We ran r2SCAN meta-GGA on AgCd2BSe4 in I-4, #82 and found that its orientationally averaged effective hole mass (harmonic average) is 0.250 mₑ, its Voigt–Reuss–Hill shear modulus is 20.23 GPa, its modulus of elasticity (Hill average) is 54.78 GPa, its elastic constant C11 is 82.85 GPa, its elastic constant C12 is 53.38 GPa and its elastic constant C13 is 53.00 GPa. We ran r2SCAN+D3(BJ)-ATM on Cd3Hg2SeTe4 in R3m, #160 (remark: doubtful: the gap is so narrow that the bands may be inverted) and found that its orientationally averaged effective hole mass (harmonic average) is 0.074 mₑ. When LiSb3O4Cl2 in Amm2, #38 is calculated with DFT (PBEsol), the orientationally averaged effective hole mass (harmonic average) is 0.834 mₑ, the Voigt–Reuss–Hill shear modulus is 27.06 GPa, the modulus of elasticity (Hill average) is 69.86 GPa, the polycrystalline Poisson's ratio ν (Hill average) is 0.291 and the longitudinal wave velocity of the polycrystalline aggregate is 4.194 km s⁻¹. We ran DFT (PBEsol) on BaSr3Sb2O in I4mm, #107 and found that its orientationally averaged effective hole mass (harmonic average) is 0.220 mₑ, its Voigt–Reuss–Hill shear modulus is 25.90 GPa, its modulus of elasticity (Hill average) is 64.04 GPa, its elastic constant C11 is 84.50 GPa and its elastic constant C12 is 24.87 GPa. When ScIn3Ga4O12 in C2/m, #12 is calculated with r2SCAN meta-GGA (remark: doubtful), the orientationally averaged effective hole mass (harmonic average) is 3.178 mₑ. When Na2CdSiSe4 in I-42m, #121 is calculated with HSEsol, the orientationally averaged effective hole mass (harmonic average) is 0.870 mₑ. When Fr2ThI6 in P-3m1, #164 is calculated with HISS (remark: doubtful), the orientationally averaged effective hole mass (harmonic average) is 1.151 mₑ. When KGeO6I in P312 is calculated with r2SCAN+rVV10 (remark: doubtful), the orientationally averaged effective hole mass (harmonic average) is 4.763 mₑ.